First-principles data

r2SCAN+rVV10 run on adsorption structure of SiCl2 on bare, non-hydroxylated m-ZrO2(-111), adsorbed without dissociation, 0.75/nm² finished: shortest bond from adsorbate Cl to surface Zr = 2.67 Å, shortest bond from adsorbate Si to surface O = 1.66 Å, largest change in Si-Cl bond length on adsorption = 0.335 Å